DFT results

HfCl4 adsorbate on a clean IrO2(110) substrate (intact molecule, surface coverage 0.83 nm^-2) was studied in r²SCAN+rVV10 (remark: partly dissociated, with a bond stretched by over 18%; the thin slab distorts; at best metastable, as a reacted form is lower in r2SCAN+rVV10), where its deformation energy of the surface equals 0.74 eV, its deformation energy of the adsorbate equals 4.33 eV, its interaction energy of the deformed adsorbate and surface equals -9.59 eV, its nonlocal dispersion term of the adsorption energy equals -0.73 eV, its zero-point energy change on adsorption equals 0.04 eV and its highest harmonic wavenumber of the adsorbate equals 365 cm-1.

NH3 adsorbed on fluorinated MgO(111), with 13.1 bridging F per nm² (intact molecule, surface coverage 1.09 nm^-2) was studied in r²SCAN+rVV10, where its deformation energy of the surface equals 0.10 eV, its deformation energy of the adsorbate equals 0.00 eV, its interaction energy of the deformed adsorbate and surface equals -0.25 eV, its nonlocal dispersion term of the adsorption energy equals -0.09 eV, its zero-point energy change on adsorption equals 0.05 eV and its highest harmonic wavenumber of the adsorbate equals 3587 cm-1.

Within r²SCAN+rVV10, TiCl4 adsorbed on bare AlN(10-10) (coverage 1.08 per nm², intact) (remark: partly dissociated, with a bond stretched by over 18%) is found to have a deformation energy of the surface of 3.07 eV, a deformation energy of the adsorbate of 5.83 eV, an interaction energy of the deformed adsorbate and surface of -13.69 eV, a nonlocal dispersion term of the adsorption energy of -0.60 eV, a zero-point energy change on adsorption of 0.04 eV and a highest harmonic wavenumber of the adsorbate of 467 cm-1.

Within r²SCAN+rVV10, clean beta-phase Mo2N(001) substrate after O2 adsorption (intact molecule, surface coverage 0.69 nm^-2) (remark: the surface is metastable, as it has a lower form; at best metastable, as a reacted form is lower in r2SCAN+rVV10) is found to have a deformation energy of the surface of 0.55 eV, a deformation energy of the adsorbate of 1.61 eV, an interaction energy of the deformed adsorbate and surface of -5.11 eV, a nonlocal dispersion term of the adsorption energy of -0.17 eV, a zero-point energy change on adsorption of 0.04 eV and a highest harmonic wavenumber of the adsorbate of 743 cm-1.

HfCl4 adsorbed on fluorinated rutile GeO2(110) with 5.6 terminal and 5.6 bridging F per nm² (intact molecule, surface coverage 0.93 nm^-2) was studied in r²SCAN+rVV10, where its deformation energy of the surface equals 0.07 eV, its deformation energy of the adsorbate equals 0.32 eV, its interaction energy of the deformed adsorbate and surface equals -0.96 eV, its nonlocal dispersion term of the adsorption energy equals -0.40 eV, its zero-point energy change on adsorption equals 0.02 eV and its highest harmonic wavenumber of the adsorbate equals 392 cm-1.

SiMe3F adsorbed on TiN(111), with a full layer of NH in the places of the next N (coverage 1.08 per nm², intact) was studied in r²SCAN+rVV10 (remark: an idealized termination), where its deformation energy of the surface equals 0.02 eV, its deformation energy of the adsorbate equals 0.00 eV, its interaction energy of the deformed adsorbate and surface equals -0.46 eV and its nonlocal dispersion term of the adsorption energy equals -0.33 eV.

Within r²SCAN+rVV10, AlMe2(OiPr) adsorbed on bare Co(0001) (coverage 0.68 per nm², intact) (remark: at best metastable, as a reacted form is lower in r2SCAN+rVV10) is found to have a deformation energy of the surface of 0.22 eV, a deformation energy of the adsorbate of 0.87 eV, an interaction energy of the deformed adsorbate and surface of -2.95 eV and a nonlocal dispersion term of the adsorption energy of -0.70 eV.

Within r²SCAN+rVV10, AlMe2(OiPr) adsorbed on 4H-SiC(0001), with one OH on each top Si atom (intact molecule, surface coverage 1.02 nm^-2) (remark: an idealized termination) is found to have a deformation energy of the surface of 1.01 eV, a deformation energy of the adsorbate of 0.84 eV, an interaction energy of the deformed adsorbate and surface of -3.31 eV and a nonlocal dispersion term of the adsorption energy of -0.53 eV.

2-dimethylaminoethanol adsorbed on α-cristobalite SiO2(101) with 4.9 single silanols per nm² (intact molecule, surface coverage 0.61 nm^-2) was studied in r²SCAN+rVV10, where its deformation energy of the surface equals 0.58 eV, its deformation energy of the adsorbate equals 0.11 eV, its interaction energy of the deformed adsorbate and surface equals -1.91 eV and its nonlocal dispersion term of the adsorption energy equals -0.31 eV.

Within r²SCAN+rVV10, AlEt3 adsorbed on bare Pt(111) (intact molecule, surface coverage 0.94 nm^-2) (remark: at best metastable, as a reacted form is lower in r2SCAN+rVV10) is found to have a deformation energy of the surface of 0.03 eV, a deformation energy of the adsorbate of 0.49 eV, an interaction energy of the deformed adsorbate and surface of -2.15 eV and a nonlocal dispersion term of the adsorption energy of -0.84 eV.

Within r²SCAN+rVV10, WF6 adsorption on chlorinated monoclinic HfO2(-111) bearing 2.3 μ1-Cl and 6.9 μ2-Cl per nm² (intact molecule, surface coverage 0.76 nm^-2) is found to have a deformation energy of the surface of 0.00 eV, a deformation energy of the adsorbate of 0.00 eV, an interaction energy of the deformed adsorbate and surface of -0.32 eV and a nonlocal dispersion term of the adsorption energy of -0.24 eV.

SiCl4 adsorbate on a clean InP(110) substrate (intact molecule, surface coverage 0.68 nm^-2) was studied in r²SCAN+rVV10 (remark: at best metastable, as a reacted form is lower in r2SCAN+rVV10), where its deformation energy of the surface equals 0.01 eV, its deformation energy of the adsorbate equals 0.02 eV, its interaction energy of the deformed adsorbate and surface equals -0.56 eV, its nonlocal dispersion term of the adsorption energy equals -0.33 eV, its zero-point energy change on adsorption equals 0.01 eV and its highest harmonic wavenumber of the adsorbate equals 624 cm-1.

Within r²SCAN+rVV10, Nb(NMe2)5 adsorbed on bare Cu(111) (intact molecule, surface coverage 0.67 nm^-2) is found to have a deformation energy of the surface of 0.00 eV, a deformation energy of the adsorbate of 0.05 eV, an interaction energy of the deformed adsorbate and surface of -1.28 eV and a nonlocal dispersion term of the adsorption energy of -0.83 eV.

Within r²SCAN+rVV10, SiH(NMe2)3 adsorbed on bare Rh(111) (intact molecule, surface coverage 1.01 nm^-2) (remark: partly dissociated, with a bond stretched by over 18%; at best metastable, as a reacted form is lower in r2SCAN+rVV10) is found to have a deformation energy of the surface of 0.20 eV, a deformation energy of the adsorbate of 5.83 eV, an interaction energy of the deformed adsorbate and surface of -8.68 eV and a nonlocal dispersion term of the adsorption energy of -1.15 eV.

Within r²SCAN+rVV10, hexamethyldisiloxane adsorbed on hydroxylated α-Al2O3(0001), with 15.3 bridging OH per nm² (intact molecule, surface coverage 0.73 nm^-2) is found to have a deformation energy of the surface of 0.01 eV, a deformation energy of the adsorbate of 0.05 eV, an interaction energy of the deformed adsorbate and surface of -0.83 eV and a nonlocal dispersion term of the adsorption energy of -0.49 eV.

WF6 over W(110) half covered by a (2×1) O adlayer in threefold hollows (intact molecule, surface coverage 0.88 nm^-2) was studied in r²SCAN+rVV10, where its deformation energy of the surface equals 0.50 eV, its deformation energy of the adsorbate equals 2.84 eV, its interaction energy of the deformed adsorbate and surface equals -3.99 eV and its nonlocal dispersion term of the adsorption energy equals -0.53 eV.

NO adsorbed on bare NiAl(110) (coverage 1.08 per nm², intact) was studied in r²SCAN+rVV10, where its deformation energy of the surface equals 0.68 eV, its deformation energy of the adsorbate equals 2.17 eV, its interaction energy of the deformed adsorbate and surface equals -4.90 eV, its nonlocal dispersion term of the adsorption energy equals -0.18 eV, its zero-point energy change on adsorption equals 0.04 eV and its highest harmonic wavenumber of the adsorbate equals 874 cm-1.

Within r²SCAN+rVV10, atomic Cl adsorbed on β-Si3N4(10-10) with 4.5 NH2 and 4.5 NH per nm² (coverage of 0.76 nm⁻²) is found to have a deformation energy of the surface of 0.59 eV, an interaction energy of the deformed adsorbate and surface of -2.34 eV, a nonlocal dispersion term of the adsorption energy of -0.13 eV, a zero-point energy change on adsorption of 0.02 eV and a highest harmonic wavenumber of the adsorbate of 157 cm-1.

SiH2I2 adsorbed on Si(111), with one CH3 on each top Si atom (coverage 0.87 per nm², intact) was studied in r²SCAN+rVV10, where its deformation energy of the surface equals 0.00 eV, its deformation energy of the adsorbate equals 0.00 eV, its interaction energy of the deformed adsorbate and surface equals -0.35 eV, its nonlocal dispersion term of the adsorption energy equals -0.25 eV, its zero-point energy change on adsorption equals 0.01 eV and its highest harmonic wavenumber of the adsorbate equals 2261 cm-1.

aniline adsorbed on Ru(0001), with a quarter layer of O in hcp hollows (2×2) (intact molecule, surface coverage 0.99 nm^-2) was studied in r²SCAN+rVV10, where its deformation energy of the surface equals 0.07 eV, its deformation energy of the adsorbate equals 0.04 eV, its interaction energy of the deformed adsorbate and surface equals -1.88 eV and its nonlocal dispersion term of the adsorption energy equals -0.57 eV.

atomic F adsorbed on bare tetragonal SrTiO3(001), TiO2-ended (coverage of 0.83 nm⁻²) was studied in r²SCAN+rVV10 (remark: a self-trapped state could be lower; the gap nearly closes, so it's sensitive to the cell and method; the real surface's reconstruction is left out), where its deformation energy of the surface equals 1.14 eV, its interaction energy of the deformed adsorbate and surface equals -4.59 eV, its nonlocal dispersion term of the adsorption energy equals -0.06 eV, its zero-point energy change on adsorption equals 0.06 eV and its highest harmonic wavenumber of the adsorbate equals 703 cm-1.

ZnMe2 adsorbed on hydroxylated β-Ga2O3(010), with 5.8 terminal OH and 5.8 bridging OH per nm² (intact molecule, surface coverage 0.73 nm^-2) was studied in r²SCAN+rVV10 (remark: at best metastable, as a reacted form is lower in r2SCAN+rVV10), where its deformation energy of the surface equals 0.21 eV, its deformation energy of the adsorbate equals 0.16 eV, its interaction energy of the deformed adsorbate and surface equals -1.17 eV and its nonlocal dispersion term of the adsorption energy equals -0.29 eV.

Within r²SCAN+rVV10, dicobalt hexacarbonyl tert-butylacetylene adsorbed on bare CoSi2(111), ending in a Si-Co-Si trilayer (intact molecule, surface coverage 0.91 nm^-2) is found to have a deformation energy of the surface of 0.01 eV, a deformation energy of the adsorbate of 0.01 eV, an interaction energy of the deformed adsorbate and surface of -0.91 eV and a nonlocal dispersion term of the adsorption energy of -0.75 eV.

Within r²SCAN+rVV10, N2O adsorbed on fluorinated bixbyite In2O3(111), with 10.1 F per nm² (coverage 0.56 per nm², intact) (remark: one of several forms of this termination) is found to have a deformation energy of the surface of 0.06 eV, a deformation energy of the adsorbate of 0.01 eV, an interaction energy of the deformed adsorbate and surface of -0.62 eV, a nonlocal dispersion term of the adsorption energy of -0.19 eV, a zero-point energy change on adsorption of 0.03 eV and a highest harmonic wavenumber of the adsorbate of 2355 cm-1.

Within r²SCAN+rVV10, EtSH adsorbed on a free monolayer of WS2 (intact molecule, surface coverage 0.72 nm^-2) is found to have a deformation energy of the surface of 0.00 eV, a deformation energy of the adsorbate of 0.00 eV, an interaction energy of the deformed adsorbate and surface of -0.33 eV and a nonlocal dispersion term of the adsorption energy of -0.23 eV.

HfCl4 on the bare (001) surface of TiSi2 in the C54 structure (intact molecule, surface coverage 0.64 nm^-2) was studied in r²SCAN+rVV10 (remark: partly dissociated, with a bond stretched by over 18%; the thin slab distorts; the surface is metastable, as it has a lower form), where its deformation energy of the surface equals 0.52 eV, its deformation energy of the adsorbate equals 3.39 eV, its interaction energy of the deformed adsorbate and surface equals -7.41 eV, its nonlocal dispersion term of the adsorption energy equals -0.60 eV, its zero-point energy change on adsorption equals 0.02 eV and its highest harmonic wavenumber of the adsorbate equals 323 cm-1.

pyridine adsorbed on hydroxylated hexagonal La2O3(0001), with 10.0 OH per nm² (intact molecule, surface coverage 0.83 nm^-2) was studied in r²SCAN+rVV10 (remark: one of several forms of this termination; the surface is metastable, as it has a lower form), where its deformation energy of the surface equals 0.18 eV, its deformation energy of the adsorbate equals 0.01 eV, its interaction energy of the deformed adsorbate and surface equals -0.93 eV and its nonlocal dispersion term of the adsorption energy equals -0.34 eV.

SiF4 adsorbed on Mo(110), with half a layer of O in threefold hollows (2×1) (coverage 0.89 per nm², intact) was studied in r²SCAN+rVV10 (remark: partly dissociated, with a bond stretched by over 18%; at best metastable, as a reacted form is lower in r2SCAN+rVV10), where its deformation energy of the surface equals 0.33 eV, its deformation energy of the adsorbate equals 3.42 eV, its interaction energy of the deformed adsorbate and surface equals -4.19 eV, its nonlocal dispersion term of the adsorption energy equals -0.32 eV, its zero-point energy change on adsorption equals 0.01 eV and its highest harmonic wavenumber of the adsorbate equals 1001 cm-1.

Within r²SCAN+rVV10, AsH3 adsorbed on bare anatase TiO2(101) (coverage 0.86 per nm², intact) is found to have a deformation energy of the surface of 0.08 eV, a deformation energy of the adsorbate of 0.04 eV, an interaction energy of the deformed adsorbate and surface of -0.69 eV, a nonlocal dispersion term of the adsorption energy of -0.18 eV, a zero-point energy change on adsorption of 0.05 eV and a highest harmonic wavenumber of the adsorbate of 2277 cm-1.

Within r²SCAN+rVV10, SiCl4 on hydroxyl-covered rutile SnO2 (110) with μ1-OH and bridging OH densities of 4.7 and 4.7 nm⁻², respectively (intact molecule, surface coverage 0.78 nm^-2) is found to have a deformation energy of the surface of 0.01 eV, a deformation energy of the adsorbate of 0.00 eV, an interaction energy of the deformed adsorbate and surface of -0.47 eV, a nonlocal dispersion term of the adsorption energy of -0.33 eV, a zero-point energy change on adsorption of 0.01 eV and a highest harmonic wavenumber of the adsorbate of 612 cm-1.

Within r²SCAN+rVV10, Ti(NMe2)4 adsorbed on bare NiSi(010), in the setting Pnma, whose b is the shortest axis (intact molecule, surface coverage 0.44 nm^-2) (remark: the thin slab distorts; the surface is metastable, as it has a lower form) is found to have a deformation energy of the surface of 0.48 eV, a deformation energy of the adsorbate of 2.41 eV, an interaction energy of the deformed adsorbate and surface of -5.83 eV and a nonlocal dispersion term of the adsorption energy of -1.12 eV.

Within r²SCAN+rVV10, SiCl4 adsorbed on the amorphous InGaZnO4 surface carrying 6.9 OH per square nanometre (intact molecule, surface coverage 0.86 nm^-2) (remark: one small patch, and a learned potential made the glass; the surface is metastable, as it has a lower form; at best metastable, as a reacted form is lower in r2SCAN+rVV10) is found to have a deformation energy of the surface of 2.29 eV, a deformation energy of the adsorbate of 3.81 eV, an interaction energy of the deformed adsorbate and surface of -7.36 eV, a nonlocal dispersion term of the adsorption energy of -0.64 eV, a zero-point energy change on adsorption of 0.02 eV and a highest harmonic wavenumber of the adsorbate of 666 cm-1.